Simulation summary

- PtNiGe (Pnma): r²SCAN energy relative to the most stable decomposition products 30 meV per atom
- Ta2N3F (C2/m): r²SCAN energy relative to the most stable decomposition products 26 meV per atom
- Ag3Cd2 (P-3m1): r²SCAN energy relative to the most stable decomposition products 50 meV per atom, DOS at the Fermi level 0.31 per eV per atom
- Cu4YLa (P6/mmm): r²SCAN energy relative to the most stable decomposition products 4 meV per atom
- Cu3BiTl2Se4 (P-1): r²SCAN+rVV10 energy relative to the most stable decomposition products 42 meV per atom
- SnAlBa3F5 (R-3m): r²SCAN energy relative to the most stable decomposition products 38 meV per atom
- RbAgCl2 (R-3m): r²SCAN+rVV10 energy relative to the most stable decomposition products 154 meV per atom
- half-Heusler RhZrSb: r²SCAN+rVV10 energy relative to the most stable decomposition products -296 meV per atom